DFT results

PET-OMAD-S (machine-learned potential) predicts that BaCuFS (P4/nmm) has an elastic constant C44 of 37.13 GPa, a Poisson's ratio (Hill average) of 0.292, a longitudinal speed of sound in a polycrystal of 4.296 km/s, a transverse speed of sound in a polycrystal of 2.330 km/s and an elastic Debye temperature of 293.4 K. DFT (PBE) gives B2 AgCd an elastic constant C44 of 45.96 GPa, a Drude plasma energy (mean over directions) of 9.028 eV, a resistivity times mean free path, ρλ (mean over directions) of 9.139 10⁻¹⁶ Ω m² and a Poisson's ratio (Hill average) of 0.401.